Calculated properties

amorphous 2:1:2 indium-gallium-zinc oxide, H atom (of a hydroxyl; nearest O at 1.025 and 1.49 Å; its O has Ga at 1.99 Å (which has 4 O), In at 2.25 Å (5 O), In at 2.30 Å (6 O)) at interstitial H (charge -1; as a hydroxyl; nearest metals In at 2.6 Å, In at 2.7 Å, Ga at 2.7 Å, In at 2.8 Å and In at 3.0 Å); HSE06 on r²SCAN geometries (remark: such values missed their lab check, which had only other elements; a learned potential made the glass; it may ionize in a larger cell; metals trap two of the electrons, and in HSE06 such forms are almost never as stable as charge +1; includes a lasting rearrangement of the glass); C_Q (e²qQ/h) of ²H 0.141 MHz; electric field gradient asymmetry parameter 0.12
a-GaZnO (Ga:Zn = 2:1), H atom (neighbours Ga at 1.67 Å (which has 3 O), Ga at 1.73 Å (3 O); nearest O at 2.53 and 2.65 Å; H at 2.05 Å) at an O vacancy holding two H (charge 0; as two H on metals; the missing O was bonded to 3 Ga; nearest metals Ga at 1.8 Å, Ga at 2.1 Å, Ga at 2.2 Å, Zn at 3.4 Å and Ga at 3.5 Å); HSE06 on r²SCAN geometries (remark: such values missed their lab check, which had only other elements; a learned potential made the glass); C_Q (e²qQ/h) of ²H 0.099 MHz; electric field gradient asymmetry parameter 0.04